* Sc₆GeAs₂S₃ in C2/m: DFT-r2SCAN per-atom electron population of the occupied As(4s) states 1.6, centre of gravity of the occupied As 4s states with respect to the Fermi energy -11.54 eV, per-atom electron population of the occupied As(4p) states 4.1, centre of gravity of the occupied As 4p states with respect to the Fermi energy -3.35 eV, per-atom electron population of the occupied S(3p) states 4.8, centre of gravity of the occupied S 3p states with respect to the Fermi energy -5.22 eV
* NaSr2InBr6 in R3: r²SCAN + SOC hole-band spin splitting 13 meV, valence-band spin-splitting coefficient α 0.06 eV Å, conduction band spin-splitting energy 0.00 meV, conduction-band spin-splitting constant α 0.07 eV Å
* TiV₅(PO₄)₆ in P1: r²SCAN+U single-crystal elastic constant C11 216 GPa, single-crystal elastic constant C12 117 GPa, single-crystal elastic constant C13 112 GPa, single-crystal elastic constant C22 224 GPa, single-crystal elastic constant C23 119 GPa, single-crystal elastic constant C33 236 GPa
* Gd2USe5 in Pnma: DFT-r2SCAN mean atoms-in-molecules (AIM) charge on Gd 1.87 e, mean atoms-in-molecules (AIM) charge on U 1.98 e, mean atoms-in-molecules (AIM) charge on Se -1.15 e
* BaIr in P6₃/mmc: r²SCAN+rVV10 number of electrons outside the atoms per formula unit 0.05
* TlPdH₂F₈ in P1̄: r²SCAN+rVV10 formation energy -1.7 eV atom⁻¹
* Ca₂SbF in Cmce: r²SCAN + SOC hole-band spin splitting 0.00 meV, valence-band spin-splitting coefficient α 0.00 eV Å, conduction band spin-splitting energy 0.00 meV, conduction-band spin-splitting constant α 0.00 eV Å
* Fr₂Cd₂Te₂S in C2/m: r²SCAN+rVV10 mean atoms-in-molecules (AIM) charge on Fr 0.78 e, mean atoms-in-molecules (AIM) charge on Cd 0.67 e, mean atoms-in-molecules (AIM) charge on Te -0.87 e, mean atoms-in-molecules (AIM) charge on S -1.17 e